ωB97M-V/C-PCM//B3LYP-D4 gives the aqueous oxidation of the Si-H bond of Si-H at a corner of a ten-atom cage cut from silicon and capped with H, as on a (111) face (a cluster model of silicon) by H2O2 with HF (3 additional explicit water molecules, 1 M preassociated etchant, single-step oxidation) (remark: this method missed its lab check) a largest free energy barrier at 25 °C measured from the reactants or any preceding minimum of 150.2 kJ/mol and a per-bond log10 TST rate (rate in s⁻¹) for 1 M preassociated etchant at T = 25 °C of -13.5.

LC-ωPBE-D3(BJ)/SMD//B3LYP-D4 predicts that the aqueous cleavage of the Zr-O bond of Zr(OH)3-OZr(OH)3 (a cluster model of ZrO2) by HF2⁻ with NH4⁺ (3 further explicit waters, etchant at 1 mol/L, its parts already together, a path on which the metal first binds the new group) (remark: this method missed its lab check; the metal has fewer neighbors than in many solids, so may react far more easily than its film; the metal may hold too few waters; ωB97M-V's barriers on metals are below measured ones; forms with a further bridge, which can be much lower, were left out) has a largest free energy barrier at 25 °C measured from the reactants or any preceding minimum of 47.5 kJ/mol and a per-bond log10 TST rate (rate in s⁻¹) for 1 M preassociated etchant at T = 25 °C of 4.5.

LC-ωPBE-D3(BJ)/SMD//B3LYP-D4 predicts that the aqueous cleavage of the Ge-O bond of Ge(GeH3)2(OH)-OGeH3 (a cluster model of germanium's native oxide) by water (direct reaction in pure water with 3 more waters included explicitly, no intermediate adduct) (remark: this method missed its lab check) has a largest free energy barrier at 25 °C measured from the reactants or any preceding minimum of 93.8 kJ/mol and a log10 of the reaction rate per bond in 1/s from the Eyring equation for pure water at 25 °C of -3.6.

ωB97M-V/SMD//B3LYP-D4 gives the oxidation of the Si–Si bond in the silicon cluster model SiF₃-SiH(SiH₃)₂ by HO₂⁻ in aqueous solution (1 M etchant, 3 extra explicit solvent waters, competing path to the lowest found, oxidation in multiple steps) (remark: this method missed its lab check; rough, as a constrained structure stands in for a saddle) a largest free energy barrier at 25 °C measured from the reactants or any preceding minimum of 44.6 kJ/mol.

ωB97M-V/SMD//B3LYP-D4 gives Si–H bond breaking in the silicon cluster model Si(SiH₃)F₂–H by the OH⁻ anion and N(CH₃)₄⁺ cation in aqueous solution (reactants plus 3 explicit H2O, preformed etchant complex conc. 1 M, associative mechanism, alt. to lowest path found) (remark: this method missed its lab check; rough, as a constrained structure stands in for a saddle) a largest free energy barrier at 25 °C measured from the reactants or any preceding minimum of 76.3 kJ/mol.

PBE0-D3(BJ)/SMD//B3LYP-D4 predicts that the oxidation of the Ge–Si bond in GeH(SiH₃)₂-SiH₃ (a cluster model of SiGe) by aqueous H₂O₂ in the presence of HCl (3 additional explicit water molecules, 1 M preassociated etchant, single-step oxidation) (remark: this method missed its lab check; ωB97M-V's barriers for Ge and SiGe are far above those from measured etch rates) has a largest free energy barrier at 25 °C measured from the reactants or any preceding minimum of 124.9 kJ/mol and a per-bond log10 TST rate (rate in s⁻¹) for 1 M preassociated etchant at T = 25 °C of -9.1.

ωB97M-V/SMD//B3LYP-D4 gives the aqueous VO(OH)₂-OVO(OH)₂ + HCl reaction (V–O cleavage, V₂O₅ cluster model) (via initial addition of the incoming ligand to the metal, 1 M etchant as a preformed complex, 3 added explicit waters) (remark: this method missed its lab check; the metal has fewer neighbors than in many solids, so may react far more easily than its film; the metal may hold too few waters; ωB97M-V's barriers on metals are below measured ones; forms with a further bridge, which can be much lower, were left out) a largest free energy barrier at 25 °C measured from the reactants or any preceding minimum of 47.7 kJ/mol and a per-bond log10 TST rate (rate in s⁻¹) for 1 M preassociated etchant at T = 25 °C of 4.4.

PBE0-D3(BJ)/SMD//B3LYP-D4 predicts that the aqueous cleavage of the Ge-Si bond of Ge(OH)3-SiH3 (a cluster model of SiGe) by HF2⁻ with NH4⁺ (3 further explicit waters, etchant at 1 mol/L, its parts already together, an alternative to the lowest path found, associative path) (remark: this method missed its lab check; ωB97M-V's barriers for Ge and SiGe are far above those from measured etch rates) has a largest free energy barrier at 25 °C measured from the reactants or any preceding minimum of 160.2 kJ/mol.

PBE0-D3(BJ)/SMD//B3LYP-D4 gives the aqueous-phase hydrolysis of the Ge-O linkage by water in the Ge(OH)₃-OGe(OH)₃ cluster representing GeO₂ (+6 explicit H2O, pure H2O, associative, not the lowest path found) (remark: this method missed its lab check) a largest free energy barrier at 25 °C measured from the reactants or any preceding minimum of 39.8 kJ/mol.

PBE0-D3(BJ)/SMD//B3LYP-D4 predicts that the aqueous oxidation of the Si-H bond of Si(OSiH₃)₂(SiH₃)-H (a cluster model of silicon's native oxide) by H₂O₂ with HCl (3 additional explicit water molecules, 1 M preassociated etchant, single-step oxidation) (remark: this method missed its lab check; another saddle is lower in this method) has a largest free energy barrier at 25 °C measured from the reactants or any preceding minimum of 116.0 kJ/mol and a per-bond log10 TST rate (rate in s⁻¹) for 1 M preassociated etchant at T = 25 °C of -7.5.

LC-ωPBE-D3(BJ)/SMD//B3LYP-D4 gives aqueous-phase rupture of the Si–O linkage by the HF₂⁻ ion in a silylated oxide or low-permittivity film modeled as the cluster Si(OH)₃-OSi(CH₃)₃ (3 additional explicit water molecules, 1 M etchant, associative mechanism) (remark: this method missed its lab check) a largest free energy barrier at 25 °C measured from the reactants or any preceding minimum of 89.4 kJ/mol and a per-bond log10 TST rate (rate in s⁻¹) for 1 M etchant at T = 25 °C of -2.9.

LC-ωPBE-D3(BJ)/SMD//B3LYP-D4 gives the aqueous SiF₃-OSiH₃ + NH₃ reaction (Si–O cleavage, SiO₂ cluster model) (associative alternative to the lowest reaction path identified, at 1 M etchant with 3 more explicit waters) (remark: this method missed its lab check; rough, as a constrained structure stands in for a saddle) a largest free energy barrier at 25 °C measured from the reactants or any preceding minimum of 42.1 kJ/mol.

ωB97M-V/SMD//B3LYP-D4 gives Si–Si bond oxidation by ClO⁻ in water at a SiHF-Si edge site of the H-capped Si10 cage cluster modeling Si(100) (3 more waters included explicitly, 1 mol dm⁻³ etchant, oxidation proceeds stepwise) (remark: this method missed its lab check; only the oxidant's O transfer was searched, and its Cl transfer may be much faster) a largest free energy barrier at 25 °C measured from the reactants or any preceding minimum of 36.7 kJ/mol, a per-bond log10 TST rate (rate in s⁻¹) for 1 M etchant at T = 25 °C of 6.4 and a log_10 of the per-bond second-order Eyring rate constant (M⁻¹ s⁻¹) at 25 °C in the dilute limit of 6.4.

ωB97M-V/SMD//B3LYP-D4 predicts that the Si-O bond-breaking step in wet etching of low-k SiCOH (modeled by the Si(CH₃)F₂-OSiH₃ cluster) by H₃PO₄ in water (3 additional explicit water molecules, 1 M etchant, associative mechanism) (remark: this method missed its lab check) has a largest free energy barrier at 25 °C measured from the reactants or any preceding minimum of 68.4 kJ/mol, a per-bond log10 TST rate (rate in s⁻¹) for 1 M etchant at T = 25 °C of 0.8 and a log_10 of the per-bond second-order Eyring rate constant (M⁻¹ s⁻¹) at 25 °C in the dilute limit of 0.8.

DLPNO-CCSD(T)/CBS//B3LYP-D4 plus ωB97M-V/SMD solvation predicts that OH⁻-mediated Si-Si bond rupture of Si(OH)₃-SiH₂PH₂ in aqueous solution, a cluster model of n-type (P-doped) Si (3 additional explicit water molecules, 1 M etchant, associative mechanism) (remark: this method missed its lab check) has a largest free energy barrier at 25 °C measured from the reactants or any preceding minimum of 58.3 kJ/mol and a per-bond log10 TST rate (rate in s⁻¹) for 1 M etchant at T = 25 °C of 2.6.

r2SCAN-D4/SMD//B3LYP-D4 gives Si-N bond breaking by H2O (aqueous, Si3N4 cluster model Si(OH)₃-NHSiH₃) (+6 explicit H2O, pure H2O, associative, not the lowest path found) (remark: this method missed its lab check; ωB97M-V's Si-N barriers are far below those from measured etch rates) a largest free energy barrier at 25 °C measured from the reactants or any preceding minimum of 59.8 kJ/mol.